DFT results

revPBE predicts that TiRuHfN3 (Imm2, no. 44) (remark: doubtful: it includes the strain energy of another functional's geometry) has a heat of formation of -0.78 eV/atom. LDA predicts that CuIn (P4/mmm) (started as P4/mmm) (remark: doubtful: it includes the strain energy of another functional's geometry) has a heat of formation of 0.13 eV/atom. LDA gives PdNiGe (P-62m, no. 189) (remark: doubtful: it includes the strain energy of another functional's geometry) a heat of formation of -0.44 eV/atom. PBE predicts that CdZnW2O8 (P2) has a heat of formation of -1.89 eV/atom. LDA predicts that SnCuO2 (P4/nmm, no. 129) has a heat of formation of -0.97 eV/atom. PBE+D3 predicts that ordered Cs0.5K0.5F (P4/mmm, no. 123) has a heat of formation of -2.92 eV/atom. PBE+U gives CrPb3Ba4O12 (P2/m, no. 10) a heat of formation of -2.20 eV/atom. SevenNet-l3i5 (machine-learned potential) gives AlGaIn2O6 (R3, no. 146) a heat of formation of -1.93 eV/atom.